Calculated properties

At the RPBE ΔSCF on r2SCAN+rVV10 geometries level, a surface Ti atom (bonded to 7 Si, and to Cl of the adsorbate; 0.1 Å above the adsorbate-free surface's top heavy atom) beside intact adsorbed AlCl3 on pristine C54 TiSi₂(001) (coverage 0.64 × 10¹⁴ cm⁻²) (remark: its lab check passed, but had no case like this; the thin slab distorts; the surface is metastable, as it has a lower form; at best metastable, as a reacted form is lower; a bond of the surface opens) shows a titanium 2p3/2 core-electron binding energy shift (ΔCEBE) from the same level in the substrate of 0.63 eV.
According to PBEsol ΔSCF on r2SCAN+rVV10 geometries, a Ti atom (bonded to 4 Cl, and to N of the surface) of intact adsorbed TiCl4 on bare TiN(100) (coverage 0.86 per nm²) (remark: not checked against measurements; less sure for a transition metal in a compound) has an EB(Ti 2p3/2) + Φ(adsorbate-free surface) − EB(Ti 2p3/2 of Ti bonded to 4 Cl in gas-phase TiCl₄) of -6.81 eV.